MgCu8In3 (R3m)
functional: r2SCAN meta-GGA
unscreened free-electron (Drude) plasma energy: 6.38 eV
lowest plasmon frequency: 12.46 eV
plasmonic quality factor −ε1/ε2 at 633 nm: 0.54
solar-weighted absorptance of an optically thick sample: 29 %
daylight transmittance of a 10 nm film: 16 %
spectral width of the hyperbolic regime: 0.00 eV

monoclinic Nb₂S (C2/m, #12)
functional: r2SCAN meta-GGA
calculated electronic band gap: 0.00 eV

triclinic C₁₅H₁₉NO (P1̄, #2)
functional: r2SCAN + spin-orbit coupling
SOC-corrected r2SCAN band gap: 2.62 eV

Pb4Sn3WO13 (R3m)
functional: r2SCAN meta-GGA
formation energy: -1.77 eV/atom

trigonal La₃MgGa₂ (P3̄m1, #164)
functional: r2SCAN meta-GGA
calculated electronic band gap: 0.00 eV

orthorhombic BiGa₂OF₇ (Imm2, #44)
functional: r2SCAN meta-GGA
electron effective mass mn* (density of states): 1.9 m0
electron effective density of states (Nc) at 300 K: 6.8e+19 per cm³
energy separation to the next conduction band: 0.65 eV
hole effective mass mh*: 2.1 m0
density-of-states mass md* for holes: 11 m0
NV (300 K): 9.1e+20 per cm³

tetragonal Sc₂HfP₂ (P4/mbm, #127)
functional: r2SCAN meta-GGA
modulus of elasticity in shear: 80.2 GPa
E-modulus: 195 GPa
Poisson's ratio (μ): 0.22
volumetric mass density: 6.14 g/cm^3
bulk modulus B: 114 GPa
universal elastic anisotropy index: 0.05

orthorhombic Y₂Zn₅Si (Cmcm, #63)
functional: r2SCAN meta-GGA
mean atomic volume: 18.1 Å^3/atom